| Compound | System | Theory | Remark | Gibbs energy of activation at 25 °C taken as the largest increase from the reactants or any preceding minimum [kJ/mol] | log10 of the reaction rate per bond in 1/s from the Eyring equation at 25 °C with the preassociated etchant complex at 1 M |
|---|---|---|---|---|---|
| breaking of the Sn-O bond in a cluster model of SnO, Sn(OH)-OSnOH, on reaction with HCl in the aqueous phase | 3 additional explicit water molecules, 1 M preassociated etchant, incoming ligand binds to the metal first | PBE0-D3(BJ)/SMD//B3LYP-D4 | this method missed its lab check; rough, as its top isn't a saddle; the metal has fewer neighbors than in many solids, so may react far more easily than its film; the metal may hold too few waters; ωB97M-V's barriers on metals are below measured ones; forms with a further bridge, which can be much lower, were left out | 22.9 | 8.8 |
| aqueous cleavage of the Si-O bond of Si(OH)3-OB(OH)3⁻ (a cluster model of borosilicate glass) by two HF | 3 more waters included explicitly, 1 mol dm⁻³ etchant with its components already associated, proceeds associatively | ωB97M-V/SMD//B3LYP-D4 | this method missed its lab check | 56.5 | 2.9 |